Formula & Symmetry & System & Method & Remark & Result \\
\hline
amorphous ZrF4 & - & top Zr atom (originally bonded to 6 F) carrying 3 Cl (the surface has 3 F fewer), 1.39 nm² cell & r²SCAN+rVV10 & a state may be metastable; one site of one small amorphous model & Bader partial charge on the zirconium atom 2.67 e; overall QTAIM (Bader) charge of the ligands -1.78 e; displacement of the Zr atom toward the vacuum 0.01 Å; shortest bond length between the Zr atom and the surface 2.07 Å; number of remaining Zr–surface bonds 4 \\
α-quartz GeO$_2$ & No. 152 & Zr dopant on a Ge site & r2SCAN & - & Q$_{Bader}$(Zr), q = +2 2.66 e; Q$_{Bader}$(Zr), q = 0 2.64 e \\
fluorinated monoclinic ZrO$_2$(-111) surface at a F coverage of 18.0 nm⁻² & - & top Zr atom (originally bonded to already come out onto the surface, 6.4 Å from its site, and has 6 F) carrying 1 py (py = pyridine), in a rebuilt form of the surface, 1.33 nm² cell & r²SCAN+rVV10 & includes a rearrangement of the surface; the surface has many rebuilt forms, and lower ones may exist; the surface is metastable, as it has a lower form & Bader partial charge on the zirconium atom 2.81 e; overall QTAIM (Bader) charge of the ligands 0.18 e; displacement of the Zr atom toward the vacuum -0.38 Å; shortest bond length between the Zr atom and the surface 2.09 Å; number of remaining Zr–surface bonds 3 \\
ScAl7N8 & Cm & Zr on Sc's site, an ordered alloy & r2SCAN & - & Q$_{Bader}$(Zr), q = +1 2.30 e \\
beta-ZrF$_4$ (100) & - & top Zr atom (originally bonded to 6 F) carrying 2 CF3COO (the surface has 2 F fewer), 1.54 nm² cell & r²SCAN+rVV10 & - & Bader partial charge on the zirconium atom 2.89 e; overall QTAIM (Bader) charge of the ligands -1.35 e; displacement of the Zr atom toward the vacuum 0.09 Å; shortest bond length between the Zr atom and the surface 2.09 Å; number of remaining Zr–surface bonds 5 \\
ordered Ge$_{0.25}$Si$_{0.75}$ & No. 115 & Zr dopant on a Si site, an ordered alloy, on the 2g site with 2 Si + 2 Ge neighbours at a mean 2.38 Å & r2SCAN & may be far off, from a poor partition & Q$_{Bader}$(Zr), q = 0 1.43 e \\
Zr on W's site beside a vacancy of S in free-standing monolayer 2H-WS2 & - & - & HSE06 & such sites, shapes and spins missed their lab check & Bader charge of the Zr atom in charge state -1 1.82 e; total magnetic moment (spin only) in charge state -2 0.0 Bohr magnetons; nearest-neighbor distance of the Zr atom (to S) in the -2 charge state 2.50 Å; Bader charge of the Zr atom in charge state -2 1.81 e \\
InN & - & Zr dopant on an In site & r2SCAN & - & Q$_{Bader}$(Zr), q = +1 2.32 e \\
rhombohedral LiNbO$_3$ & No. 161 & Zr dopant on a Nb site & r2SCAN & - & Q$_{Bader}$(Zr), q = +3 2.64 e; Q$_{Bader}$(Zr), q = -1 2.67 e \\
B-Ta2O5 & C2/c & Zr on Ta's site & r2SCAN & - & Q$_{Bader}$(Zr), q = +1 2.68 e; Q$_{Bader}$(Zr), q = -1 2.71 e \\
HfSiO$_4$ & No. 141 & Zr dopant on a Hf site & r2SCAN & - & Q$_{Bader}$(Zr), q = 0 2.77 e; Q$_{Bader}$(Zr), q = -1 2.32 e \\
HfO2 & Pca21 & Zr on Hf's site & r2SCAN & this charge state isn't settled & Q$_{Bader}$(Zr), q = +2 2.67 e \\